compound  system  functional  remark  initial-state O 1s core-level shift (CLS) from the mean O binding energy in the defect-free film [eV]  O 1s BE shift (initial state only, same atom, defective minus pristine) [eV]
low-density amorphous InGaZnO4 (5.53 g/cm³)  O atom (bonded to 1 In, 1 Ga and 1 Zn; 3.89 Å from the defect) at interstitial H (charge -1; as a hydroxyl; nearest metals Zn at 2.4 Å, Zn at 2.5 Å, Zn at 2.6 Å, In at 3.3 Å and Ga at 3.4 Å)  r²SCAN  not checked against measurements; a learned potential made the glass; it may ionize in a larger cell; metals trap two of the electrons, and in HSE06 such forms are almost never as stable as charge +1; includes a lasting rearrangement of the glass; without the cell's charged background, about 0.2 eV higher per unit of positive charge; with the core hole its sign may differ  -0.08  -0.04